[r2SCAN+rVV10] TlBrF4 (space group I4/mcm): net magnetic moment μ = 0.00 μ_B/atom
[r2SCAN+rVV10] Na5C2N7 (space group Cm, no. 8): net magnetic moment μ = 0.00 μ_B/atom